Calculated properties

Task: estimate the RPBE on r2SCAN geometries result for Pd on Al's site in OsAl (Pm-3m) (rich limits set by the pure elements or spontaneous vacancies, ignoring other compounds) (remark: not checked against measurements).
Answer: solution energy (Os-rich, Pd from bulk Pd) 1.31 eV and solution energy (Al-rich, Pd from bulk Pd) 2.04 eV

Q: What does DFT-LDA give for rock-salt Zn0.67Mg0.33O with 12.5% Al substitution and 6.25% compensating cation vacancies (both per cation site) (stress-free, one quasi-random Zn23Mg16Al6O48 cell) (remark: the same calculation in r2SCAN+rVV10 missed its lab check)?
A: The energy relative to the wurtzite phase is -36.8 meV per formula unit.

Q: What does transition-state theory on RPBE with r2SCAN+rVV10's prefactor give for a single Cl atom adsorbed on Os(0001) (remark: the same calculation in r2SCAN+rVV10 missed its lab check on barriers)?
A: The rate per path of hopping in the easiest direction (25 °C) is 9.7e+09 s⁻¹, the rate per path of hopping in the easiest direction (100 °C) is 3.2e+10 s⁻¹ and the rate per path of hopping in the easiest direction (250 °C) is 1.2e+11 s⁻¹.

Task: estimate the TASK result for Mo substituting for Si near the interface of amorphous SiO2 on single-layer MoS2 (4.2 Å into the amorphous SiO2 from interface 2, at a site bonded to 4 O) (remark: one site in one model; shallow levels aren't counted).
Answer: stable charge with the Fermi level at the VBM of monolayer MoS2 1 e and stable charge with the Fermi level at the CBM of monolayer MoS2 0.00 e

Task: estimate the r2SCAN+rVV10 with PBEsol's Born charges and ε∞ result for a (001) superlattice of rock-salt MgO and ZnO (2 and 1 cation planes in turn, stress-free, space group I4/mmm, pseudocubic axes a ≤ b, single domain at 0 K and fixed strain) (remark: not checked against measurements; r2SCAN+rVV10 misses the rise in permittivity seen in real (Be,Mg)O films).
Answer: mean static permittivity 12.5, static permittivity normal to the layers 12.3, static permittivity along a 12.6, static permittivity along b 12.6 and static permittivity along c 12.3

Q: What does transition-state theory with Eckart tunneling on r2SCAN-D4//ωB97X-D3(BJ) give for the gas-phase reaction C6H5NH2 + SiCl(OSiH3)3 → HCl + Si(OSiH3)3(NHC6H5) (second reactant: a molecular model of a chloride; surface modeled: silica) (remark: not checked against measurements)?
A: The log10 of the rate constant in cm³ molecule⁻¹ s⁻¹ (100 °C, high-pressure limit) is -24.0, the log10 of the rate constant in cm³ molecule⁻¹ s⁻¹ (200 °C, high-pressure limit) is -22.6, the log10 of the rate constant in cm³ molecule⁻¹ s⁻¹ (300 °C, high-pressure limit) is -21.6 and the log10 of the rate constant in cm³ molecule⁻¹ s⁻¹ (400 °C, high-pressure limit) is -20.9.

Task: estimate the ωB97M(2) with measured sublimation enthalpies result for the reaction Ni(CH2CHCH2)Cp(g) + 3/2 CH3OH(g) → Ni(s) + 8/3 CH3CHCH2(g) + 3/2 CO(g) (remark: the same calculation in ωB97M-V missed its lab check).
Answer: reaction enthalpy at 298 K 0.80 eV

Task: estimate the r2SCAN molecular dynamics result for one impact of a neutral 50 eV Ar atom on clean Ru(0001) surface (incident along the normal, on a line that passes 1.49 Å from Ru at the top and 1.54 Å from Ru at the top, slab at 0 K, at the moment of the greatest force on the projectile) (remark: one trajectory, not a mean).
Answer: force on the projectile 28.4 eV/Å, distance from the projectile to the nearest Ru atom 1.65 Å, depth of the projectile (below the host's highest atom, negative above it) -0.59 Å and kinetic energy of the projectile 27.41 eV

Task: estimate the r2SCAN meta-GGA result for Nb migration by the vacancy mechanism in Hf (P63/mmc) (on Hf's site, paired with a vacancy of Hf) (remark: not checked against measurements).
Answer: migration barrier (within the (001) plane) 0.83 eV, upper bound on the migration barrier (in all three dimensions) 0.88 eV, top of the highest hop in which the guest moves (above the lowest guest-vacancy pair) 0.83 eV and solute-vacancy binding energy (positive if they attract) 0.13 eV

Task: estimate the HSE06 hybrid DFT result for a Ga-site vacancy close to the interface of SiO2 on the polar Al0.25Ga0.75N faces (3.9 Å into the Al0.25Ga0.75N from interface 2, the N face, (000-1), of Al0.25Ga0.75N against SiO2, at a site bonded to 4 N) (remark: one site in one model; a metastable level; the defect moves or rebonds away from this site; a broken-symmetry spin state; this method missed its lab check).
Answer: transition level above valence band of Al0.25Ga0.75N (+2/+1) 1.99 eV, transition level below conduction band of Al0.25Ga0.75N (+2/+1) 1.73 eV, transition level above valence band of amorphous SiO2 (+2/+1) 2.92 eV and transition level below conduction band of amorphous SiO2 (+2/+1) 4.55 eV

Q: What does ωB97M-V/SMD//B3LYP-D4 give for the aqueous cleavage of the Ti-O bond of Ti(OSiH3)2(OH)-OSiH3 (a cluster model of a silicate of Ti) by H2O2 (keeping its O-O bond) (3 further explicit waters, etchant at 1 mol/L, a path on which the metal first binds the new group) (remark: this method missed its lab check; the change with temperature is unreliable; the metal has fewer neighbors than in many solids, so may react far more easily than its film; the metal may hold too few waters; ωB97M-V's barriers on metals are below measured ones; forms with a further bridge, which can be much lower, were left out)?
A: The Gibbs energy barrier at 80 °C (largest rise from the reactants or any minimum reached first) is 58.5 kJ/mol and the log10 of the Eyring rate per bond in s⁻¹ (80 °C, 1 mol/L of etchant) is 4.2.

Q: What does r2SCAN+rVV10 give for the etch step (*Si)2(*SiH)Si• + PF5(g) → (*Si)2(*SiH)SiF + PF4(g) (the dangling bond taking F from PF5) on silicon (100) surface in the 2×1 reconstruction with one hydrogen atom at each end of every dimer (1.18 nm² cell) (remark: its k-points omit Γ, so the gap may be too wide)?
A: The highest occupied level of the slab (before the step, relative to vacuum) is -5.10 eV and the lowest unoccupied level of the slab (before the step, relative to vacuum) is -3.97 eV.

Task: estimate the DD-r2SCAN result for substitutional vanadium on the Ga site in β-Ga2O3 (on the Ga site with 6 O neighbours at a mean 2.00 Å, net spin 1 μB at charge +1 and 2 μB at charge 0).
Answer: transition level above valence band (+1/0) 2.69 eV and transition level below conduction band (+1/0) 2.85 eV

Q: What does HSE06-D3(BJ)//r2SCAN+rVV10 give for the etch step (*C)3CH + H(g) → (*C)2CH2 + *C• (H• breaking the C-C back bond) on diamond(111) with one H on each top C atom (0.88 nm² cell) (remark: not checked against measurements)?
A: The adsorption energy before reaction (negative if bound) is 0.00 eV and the reaction energy (from the separated reactants to the product) is 1.61 eV.

Task: estimate the TASK on r2SCAN geometries result for Hg-doped InSb (F-43m, 4.5×10²⁰ cm⁻³, 3.12% of In sites substituted) (periodic array of neutral dopants, at the undoped r2SCAN+rVV10 lattice, no spin-orbit coupling) (remark: not checked against measurements).
Answer: dopant scattering potential for holes (rms matrix element times cell volume, between states 0.48 Å⁻¹ apart and 0.25 eV from the band edge) 84 eV Å³

Q: What does r2SCAN on r2SCAN+rVV10 geometries give for an N atom (bonded to 2 C, and to Hf of the surface) of intact adsorbed pyridine on aminated (001)-oriented monoclinic HfO2 with surface densities of 3.8 nm⁻² for bridging NH2 and 3.8 nm⁻² for bridging OH (coverage 0.95 per nm²) (remark: the surface is metastable, as it has a lower form)?
A: The Bader charge of N (ground state) is -1.34 e, the Bader charge of N (with the core hole, counting its charge) is -1.19 e and the adsorbate's gain of Bader electrons with the core hole (which overstates the charge transfer) is 0.13.

Task: estimate the HSE06 hybrid DFT result for extra H atom at an interstitial site near the amorphous HfO2/amorphous In2O3 interface (0.6 Å into the amorphous In2O3 from interface 1, bonded to 1 O at charge +1, bonded to 2 Hf + 1 In at charge -1) (remark: one site in one model; its depth differs with its charge).
Answer: net spin moment (charge state +1) 0.00 μB, length of the H atom's shortest bond, to O (charge state +1) 0.972 Å and intrinsic atomic orbital (IAO) charge of the H atom (charge state +1) 0.38 e

Q: What does rev-vdW-DF2 give for atomic N on the Si/Ti-terminated Ti5Si3(0001) surface (the most weakly bound atom of an adsorbed layer of 4.2 N atoms/nm² (2 per cell), with the others left on the surface, most stable site) (remark: metastable, as a structure with one of the layer's atoms under the surface lies lower)?
A: The vibrational frequency of N in the fixed host (lowest of three modes) is 255 cm⁻¹, the vibrational frequency of N in the fixed host (middle of three modes) is 330 cm⁻¹ and the vibrational frequency of N in the fixed host (highest of three modes) is 774 cm⁻¹.

Q: What does RPBE on rescaled r2SCAN geometries give for a free-standing (010) nanofilm (thickness 0.62 nm) of TiSi2 (Fddd) (with a the shortest axis and c the longest, 9 atomic layers, both faces Si-terminated and cut 0.72 Å above the next Ti layer, with 4.9 F atoms/nm² adsorbed in an ordered layer on the top face)?
A: The density of states at the Fermi level (per atom of the conductor) is 0.340 states/(eV atom).

Task: estimate the r2SCAN meta-GGA result for rock salt AlN with Be on 25% of the cation sites and Si on 25% of the cation sites (stress-free, one quasi-random Al24Be12Si12N48 cell) (remark: not checked against measurements).
Answer: lattice constant a 3.971 Å

Q: What does HSE06 on r2SCAN geometries give for a Ga atom (bonded to 4 O; 3.98 Å from the defect) at an O vacancy holding one H (charge +1; as H on metal; the missing O was bonded to 1 In and 2 Ga; nearest metals Ga at 1.8 Å, Ga at 1.9 Å, In at 2.4 Å, Ga at 3.2 Å and Ga at 3.5 Å) in a-InGaZnO (In:Ga:Zn = 1:4:1) (remark: such values missed their lab check; a learned potential made the glass)?
A: The quadrupole coupling C_Q of ⁷¹Ga is -21.3 MHz.

Q: What does r2SCAN meta-GGA give for an O atom (bonded to 3 Ga; 2.76 Å from the defect) at an O vacancy holding one H (charge -1; as H on metal; the missing O was bonded to 2 Ga and 1 Zn; nearest metals Ga at 1.4 Å, Zn at 1.8 Å, Ga at 2.2 Å, Ga at 3.1 Å and Ga at 3.2 Å) in amorphous oxide of Ga and Zn in the atomic ratio 2:1 (remark: such values missed their lab check; a learned potential made the glass; metals trap two of the electrons)?
A: The quadrupole coupling C_Q of ¹⁷O is 6.10 MHz and the field-gradient asymmetry η is 0.08.

Q: What does RPBE on r2SCAN geometries give for vacancy-mediated migration of Cu in IrSi (Pnma) (on Ir's site, paired with a vacancy of Ir, axes b < a < c) (remark: not checked against measurements; an upper bound; activation energies built on it missed their lab check)?
A: The migration barrier (along [010]) is 2.81 eV, the upper bound on the migration barrier (in all three dimensions) is 2.88 eV and the top of the highest hop in which the guest moves (above the lowest guest-vacancy pair) is 2.24 eV.

Task: estimate the transition-state theory on RPBE with r2SCAN+rVV10's prefactor result for a single In atom adsorbed on Ta(110) (remark: the same calculation in r2SCAN+rVV10 missed its lab check on barriers; only a scale, as the barrier is under 3 kT).
Answer: rate per path of hopping in the easiest direction (25 °C) 2.1e+11 s⁻¹, rate per path of hopping in the easiest direction (100 °C) 3.3e+11 s⁻¹, rate per path of hopping in the easiest direction (250 °C) 5.3e+11 s⁻¹ and rate per path of hopping in the easiest direction (400 °C) 6.9e+11 s⁻¹

Q: What does r2SCAN-D4//ωB97X-D3(BJ) give for the gas-phase DEA pathway of Y(OAc)3 with Y(OAc)2⁻ as the ionic fragment and OAc as the neutral fragment (remark: not checked against measurements)?
A: The thermochemical threshold energy at 0 K is 5.44 eV.

Task: estimate the r2SCAN+rVV10 result for the reaction Na-O + H2 → Na-H + H-O of one molecule with one Na-O bond in glassy Na2Si2O5 (at one 2.23 Å bond picked as typical, with the attacked Na bonded to 5 O, and the leaving O to 1 Si and 3 Na at angles of 97°, 97° and 134° to the bond, at the transition state) (remark: a learned potential made the glass; other bonds change too; the attacked bond doesn't fully break).
Answer: Bader charge of the attacked Na 0.84 e, Bader charge of the leaving O -1.46 e, Bader charge of the molecule's attacking H -0.75 e and Bader charge of the transferred H 0.61 e

Task: estimate the HSE06 hybrid DFT result for an As dangling bond (backed by one Al, one Ga and one In) with added SH near the interface of Al2O3 on As-terminated In0.5Ga0.5As(001) (0.8 Å into the In0.5Ga0.5As from interface 2, the lower As-terminated (001) face of In0.5Ga0.5As against Al2O3) (remark: one site in one model; shallow levels aren't counted; a lower structure may be missing; the passivant also bonds to other atoms; includes a wider rearrangement of the stack; a nearby site is lower; a lower state of another sort isn't counted).
Answer: stable charge across the gap of In0.5Ga0.5As 0.00 e

Q: What does HSE06 on r2SCAN geometries give for an Ir atom inserted into amorphous Na2Si2O5 (charge 0, mean over cells' lowest sites) (remark: not checked against measurements; a learned potential made the glass)?
A: The solution energy (against a free Ir atom) is -2.63 eV.

Q: What does r2SCAN meta-GGA give for the C-P pair (C_P–P_In) in zinc-blende InP (charge +1, C3v symmetry, local vibrational mode: the highest of 8 found about its light atoms, mainly a stretch of P-C) (remark: further local modes may be missing)?
A: The share of the mode's kinetic energy (on the defect's C) is 0.80, the share of the mode's kinetic energy (on the defect's P) is 0.20 and the angle of the motion from a ⟨111⟩ direction (for the defect's C) is 0 degrees.

Q: What does LDA + Kubo-Greenwood on PBEsol geometries give for randomly placed S atoms on Cu sites in Cu (Fm-3m) (2.9 per 100 lattice sites, atoms at rest, averaged over directions)?
A: The residual resistivity is 21.9 μΩ cm and the residual resistivity per defect concentration is 7.6 μΩ cm per % of sites.

Task: estimate the HSE06 on r2SCAN+rVV10 geometries result for wurtzite-type GaN with lithium substituted on 2.08% and hafnium on 4.17% of the cation sites (stress-free, one quasi-random Ga45Hf2LiN48 cell, uniform polarization reversal through the layered hexagonal structure).
Answer: calculated band gap (at the transition state) 2.62 eV

Q: What does binary-encounter-Bethe (BEB) theory on G0W0 levels//ωB97X-D3(BJ) give for gaseous CoHCl2 (name: dichlorohydridocobalt) (remark: not checked against measurements)?
A: The total electron-impact ionization cross section at 100 eV is 9.99 Å², the total electron-impact ionization cross section at 200 eV is 8.39 Å², the total electron-impact ionization cross section at 500 eV is 5.25 Å² and the total electron-impact ionization cross section at 1000 eV is 3.28 Å².